PBEsol predicts that RbGe2N2I3 (Pmmn) has a lowest optical phonon at the zone centre (negative if imaginary) of -50.89 cm⁻¹.
r2SCAN predicts that Sn3Ge5 (Amm2) has a lowest optical phonon at the zone centre (negative if imaginary) of 45.44 cm⁻¹.